First-principles data

r²SCAN+D4 gives ordered Bi2Te1.5Se1.5 (#160) a shear modulus of 18 GPa and a Young's modulus of 44 GPa. r²SCAN+rVV10 predicts that barium gold oxide (Ba5Au2O8) (#139) has a shear modulus of 38 GPa and a Young's modulus of 100 GPa. r²SCAN+rVV10 gives tungsten aluminum silicide (W2AlSi3) (#99) a shear modulus of 160 GPa and a Young's modulus of 386 GPa. DFT (r2SCAN) gives tungsten platinum carbide (W15PtC16) (#42) a shear modulus of 271 GPa and a Young's modulus of 660 GPa. DFT (r2SCAN) gives Ca9Sn3O2 (P-3m1) a shear modulus of 43 GPa and a Young's modulus of 100 GPa. DFT (r2SCAN) predicts that copper lead arsenide (CuPbAs) (#187) has a shear modulus of 29 GPa and a Young's modulus of 76 GPa. r²SCAN+U gives nickel tin oxide (Ni2SnO4) (#227) a shear modulus of 60 GPa and a Young's modulus of 162 GPa. r²SCAN+rVV10 predicts that potassium silver bismuth oxide (KAgBi2O4) (#12) has a shear modulus of 20 GPa and a Young's modulus of 52 GPa. r²SCAN+rVV10 predicts that niobium indium boride (Nb2InB) (#194) has a shear modulus of 96 GPa and a Young's modulus of 239 GPa. r²SCAN+rVV10 predicts that kesterite Ag2ZnGeS4 has a shear modulus of 16 GPa and a Young's modulus of 45 GPa. DFT (r2SCAN) predicts that cesium calcium cobalt phosphide (CsCaCo4P4) (#123) has a shear modulus of 38 GPa and a Young's modulus of 96 GPa. DFT (r2SCAN) predicts that Zr2Ni7 (C2/m) has a shear modulus of 81 GPa and a Young's modulus of 213 GPa. DFT (r2SCAN) predicts that Ca3Co2Sn7 intermetallic (#65) has a shear modulus of 19 GPa and a Young's modulus of 52 GPa. r²SCAN+rVV10 predicts that thallium copper zirconium telluride (Tl2Cu2ZrTe4) (#21) has a shear modulus of 13 GPa and a Young's modulus of 35 GPa. DFT (r2SCAN) gives gadolinium telluride (Gd5Te7) (#12) a shear modulus of 25 GPa and a Young's modulus of 63 GPa. DFT (r2SCAN) gives hafnium selenide (Hf5Se4) (#87) a shear modulus of 51 GPa and a Young's modulus of 130 GPa.